DFT results

[RPBE//rev-vdW-DF2] H transfer from CH3OH* to Me-amd* to form HMe-amd* and CH3O* on Rh(111), HMe-amd: N,N'-dimethylacetamidine, Me-amd: N,N'-dimethylacetamidinate (remark: not checked against measurements): reaction energy (each species adsorbed separately) = 0.40 eV
[LAK on r²SCAN geometries] a-In-Ga-O (cation ratio In:Ga = 1:5), O atom (bonded to 1 In and 2 Ga at 1.83 to 2.18 Å), sample 1, generated by quenching, no defect introduced (remark: such values missed their lab check; a learned potential made the glass): quadrupole coupling C_Q of ¹⁷O = 3.46 MHz
[DFT-r2SCAN] N on O's site in amorphous InGaZnO4 (cooled at 270 K/ps), charge 0, with N bonded to Ga at 1.92 Å, Zn at 1.98 Å, Zn at 2.03 Å, Zn at 2.09 Å (remark: a learned potential made the glass): Bader charge of that N = -1.28 e
[transition-state theory on ωB97M-V//r²SCAN+rVV10] amorphous Al2O3 with 7.2×10¹⁴ OH/cm², reaction O-H* + IMe → O* and (IMe·H)* (IMe = 1,3-dimethylimidazol-2-ylidene), at a gas pressure of 10 Pa, in a 1.11 nm² simulation cell (remark: r2SCAN+rVV10 missed its lab check on sticking probabilities; no saddle was found; one patch of a glass that a learned potential made; the product can fall back, so it assumes a further step that takes 1 s; the slab has a lower form): log10 of the net rate per site in s⁻¹, ignoring competing reactions (150 °C) = -2.1, log10 of the net rate per site in s⁻¹, ignoring competing reactions (250 °C) = -1.8, log10 of the net rate per site in s⁻¹, ignoring competing reactions (350 °C) = -1.6, log10 of the net rate per site in s⁻¹, ignoring competing reactions (450 °C) = -2.7
[DFT-r2SCAN] β-Ga2O3, Fe-for-Ga substitution (FeGa), 6-fold O-coordinated Ga site, mean distance 2.00 Å, total magnetic moment 5 μB for q = 0 and 4 μB for q = -1 (remark: one charge would lose its carrier to a band; this level is far from its measurements; such barriers missed their lab check, and real ones can be far lower): classical capture barrier from the configuration-coordinate curves (electron capture at charge 0) = 0.24 eV
[LAK on r²SCAN geometries] amorphous mixed oxide of indium, gallium and zinc in the atomic proportions 4:2:3, In atom (bonded to 5 O; 3.86 Å from the defect) at interstitial H (charge -1; as H on metal; nearest metals In at 1.8 Å, In at 2.2 Å, Zn at 2.4 Å, In at 2.5 Å and In at 3.1 Å) (remark: such values missed their lab check, which had only other elements; a learned potential made the glass; usually not the lowest form at this charge): quadrupole coupling C_Q of ¹¹⁵In = -126 MHz
[r²SCAN ΔSCF] a-In-Zn-O (cation ratio In:Zn = 1:2), O atom (neighbours Zn at 1.95 Å (which has 4 O), In at 2.02 Å (5 O), In at 2.04 Å (4 O); 2.39 Å from the defect) at an O vacancy (charge +2; the missing O was bonded to 3 In and 1 Zn; nearest metals In at 2.3 Å, Zn at 2.5 Å, In at 2.7 Å, In at 3.2 Å and In at 3.3 Å) (remark: not checked against measurements; a learned potential made the glass; without the cell's charged background, about 0.2 eV higher per unit of positive charge): core-level O 1s binding-energy shift (relative to its element's mean in the defect-free film) = 0.27 eV
[r²SCAN on r²SCAN+rVV10 geometries] a-SiO2 with OH coverage of 4.1 nm⁻², surface Si atom (bonded to 3 O, and to O of the adsorbate; 1.8 Å below the adsorbate-free surface's top heavy atom) beside the adsorbed product of the step OH* + MeSO3H → O3SMe* + H2O, surface coverage 0.69 nm⁻² (remark: one small patch, and a learned potential made the glass; the surface is metastable, as it has a lower form; the product may have lower forms): Bader charge of Si (ground state) = 3.23 e, Bader charge of Si (with the core hole, counting its charge) = 3.49 e